{"compound": "Ge dangling bond (backed by two Si and one Ge) with added OH near the interface of SiO2 on relaxed Si0.25Ge0.75(001)", "system": "Si0.25Ge0.75 side of interface 1, d = 0.9 Å", "method": "TASK", "remark": "one site in one model; shallow levels aren't counted; a lower structure may be missing", "lowest-energy charge state over the entire Si0.25Ge0.75 bandgap [e]": 0.00}